DFT results

ωB97X-D3(BJ) gives the gas-phase protolysis TaH3Cp2 + HI → TaH2Cp2I + H2 a length of the first reactant's tantalum–hydrogen bond undergoing reaction of 1.77 Å, a Mayer bond order of the reacting Ta-H bond in the first reactant of 0.92, a net charge on the Ta atom in reactant 1 by Hirshfeld partitioning of 0.25 e, a r(H-I) for the reacting bond of reactant 2 of 1.61 Å and a Mayer bond index for the H-I bond that reacts in the second reactant of 0.99.